Calculated properties

crystal; space group; case; theory; remark; result
2H-WS2; P63/mmc; Pd on W's site; r2SCAN+rVV10 with HSE06 band edges; unreliable, as a larger cell changes the relaxation energy greatly; mean phonon energy (electron capture at charge 0) 21 meV
2H-WSe2; -; W-site La (LaW); HSE; "the carriers may be the host's own; not converged with the cell's size; unreliable, as a larger cell changes the relaxation energy greatly; not checked against measurements"; mean phonon energy (electron capture at charge 0) 19 meV
diamond cubic Si; Fd-3m; Cr on Si's site; DD-RSH-CAM; "may be too deep; unreliable, as a larger cell changes the relaxation energy greatly; this method missed its lab check on levels"; mean phonon energy (hole capture at charge -1) 30 meV
Ge-I; -; substitutional Pt atom (PtGe); HSE; "an unsure finite-size correction; unreliable, as a larger cell changes the relaxation energy greatly; this method missed its lab check on levels"; mean phonon energy (hole capture at charge -1) 23 meV